DFT results

the (010) 180° domain wall in orthorhombic Pca21 ZrO$_2$ (with the tetragonal pattern reversed and the polar layers in register, which is locally Pbca, strained across the polar axis by 0% along a and -3% along b) was studied in r²SCAN+rVV10 (remark: not checked against measurements), where its calculated band gap (of a single domain, on the supercell's k-mesh) equals 4.33 eV, its calculated band gap (with the walls, on the supercell's k-mesh) equals 4.31 eV, its valence band edge relative to a single domain's equals -0.01 eV and its conduction band edge relative to a single domain's equals -0.04 eV. Within LAK on r²SCAN geometries, an O atom (bonded to 3 In and 1 Ga; 2.79 Å from the defect) at an O vacancy holding one H (charge -1; as H on metal; the missing O was bonded to 2 In and 1 Ga; nearest metals Ga at 2.0 Å, In at 2.7 Å, In at 3.0 Å, In at 3.1 Å and In at 3.4 Å) in a-InGaZnO (In:Ga:Zn = 10:1:1) (remark: such values missed their lab check; a learned potential made the glass; it may ionize in a larger cell; metals trap two of the electrons, and in HSE06 such forms are almost never as stable as charge +1; includes a lasting rearrangement of the glass) is found to have a quadrupole coupling C_Q of ¹⁷O of -1.90 MHz.